Simulation summary

AgAuSiSSe₂ in P2₁ | SOGGA11-X (remark: doubtful: the cells may differ in a second way, such as a distortion that only some of them made, so their differences needn't come from the stated change) | calculated band gap 4.34 eV
CrPd₉Ag₂ in P4/mmm, alternating spin-up and spin-down (001) planes | PBEsol (remark: doubtful: the cell isn't fully relaxed) | density of states within about 0.4 eV of the Fermi level 1.142 states/eV per atom | largest spin moment on one atom 2.531 μB | energy relative to the ferromagnetic start 71.34 meV per Cr atom
CaIr2Pb7 in I4/mmm | HSE06 | volume 26.0 Å³ per atom
LuCu₂Si in Cmcm, (100)-plane biaxial strain: +2%, cell clamped out of plane | PBEsol | density of states within about 0.2 eV of the Fermi level 0.399 states/eV per atom | energy relative to the unstrained cell 8.835 meV/atom | mean in-plane stress, positive in tension 4.769 GPa
Sr2ZnN2O8 in C2/m | AM05 | hole mass (harmonic mean over directions) 1.686 m_e
Sr₅Mn₅O₁₃ in P4/m | r²SCAN (remark: not the ground state) | net moment 0.83 μB per atom
Ag₂ZnSnSTe₃ in Cm, (001)-plane biaxial strain: +2%, cell clamped out of plane | PBEsol | calculated band gap 0.00 eV
HoSb₂O₄I in P4/mmm | DD-PBE0 | calculated band gap 1.41 eV